Calculated properties

[MACE-MPA-0 (machine-learned potential)] W3Mo3Al2 (R32), neutral aluminum antisite on the molybdenum site (AlMo), 32-atom cell, μ_i = μ_i(pure element): formation energy E_f = 0.8 eV
[HSE06 hybrid DFT] TlHgInCl6 (P312), neutral Li interstitial, 27-atom cell, from the pure elements (remark: doubtful: it includes the strain energy of another functional's geometry): formation energy E_f = -1.0 eV